DFT results

With r²SCAN, we obtain for a neutral Ag vacancy (VAg) in chalcopyrite silver gallium telluride (Ag-rich) an E_form of 0.47 eV.
Calculations on a neutral Mo vacancy (VMo) in MoSi₂O₆ (C2/c, #15) (Mo-rich) with r2SCAN+U yield an E_form of 7.06 eV.
Calculations on a neutral O vacancy (VO) in Ca₂HfO₄ (Pbca, #61) (O-rich) with r²SCAN yield an E_form of 6.96 eV.
Calculations on a neutral Pb vacancy in Pb2TeO5 (C2/c) (Pb-rich) with r²SCAN yield an E_form of 5.05 eV.
Calculations on a neutral V vacancy in brannerite-type ZnV2O6 (C2/m) (V-rich) with r2SCAN+U yield an E_form of 10.57 eV.
Calculations on a neutral Cd vacancy (VCd) in ordered Mg₀.₅Cd₀.₅Se (Pna2₁, #33) (Cd-rich) with r²SCAN yield an E_form of 4.27 eV.
With r2SCAN+rVV10, we obtain for a neutral S vacancy (VS) in BaSnS₃ (Pnma, #62) (S-rich) an E_form of 2.06 eV.
With r²SCAN, we obtain for a neutral O vacancy (VO) in Gd₂Ge₂O₇ (gadolinium pyrogermanate) (P1, #1) (O-rich) an E_form of 3.32 eV.